{"compound": "ordered PtS0.5Se1.5", "space_group": "Pm", "system": "two-dimensional crystal, 1 layer", "method": "r2SCAN+rVV10", "remark": "doubtful", "ionization energy [eV]": 6.26}
{"compound": "Al6 As2 P3 Sb1", "space_group": "C2", "method": "DFT-PBE", "density [g/cm³]": 3.151, "mean distance to the nearest neighbour [Å]": 2.438, "lattice constant a [Å]": 12.74, "lattice constant b [Å]": 5.691, "lattice constant c [Å]": 8.066, "β of the conventional cell [°]": 108.5}
{"compound": "rutile IrO2", "method": "DFT-PBEsol", "formation energy [eV per atom]": -0.88, "measured": "formation enthalpy = -242.7 kJ/mol, or -0.8385 eV/atom (298.15 K)"}
{"compound": "S4 Sn1 Ti1", "space_group": "P2/m", "system": "two-dimensional crystal, 1 layer", "method": "PBE+D3(BJ)", "mean distance to the nearest neighbour [Å]": 2.472, "height between the outermost atoms [Å]": 2.923, "lattice constant a [Å]": 3.514, "lattice constant b [Å]": 6.223}
{"compound": "O8 Sc1 Ta2 Y1", "space_group": "P2", "system": "neutral lithium in an interstitial position, 24-atom cell", "method": "DFT-PBEsol", "remark": "doubtful", "net spin moment of the cell [μB]": 0.418, "largest spin moment on one atom [μB]": 0.069}
{"compound": "Pb1 Se1 Sn1 Te1", "space_group": "R3m", "system": "(11-20) facet, 6.6 Å film", "method": "DFT (r2SCAN)", "surface energy [J/m²]": 0.38}
{"compound": "WVS2Se2", "space_group": "P3m1", "system": "P substituting for S (next to 3 V), 25% P", "method": "r2SCAN+D3(BJ)", "density of states within about 0.4 eV of the Fermi level [states/eV per atom]": 0.270, "spin polarisation near the Fermi level [%]": -15.41, "net spin moment of the cell [μB]": 0.965, "largest spin moment on one atom [μB]": 1.035}
{"compound": "Ag4 Li4 O1 S3", "space_group": "Imm2", "method": "DFT-PBEsol", "remark": "doubtful: it includes the strain energy of another functional's geometry", "formation energy [eV per atom]": -0.70}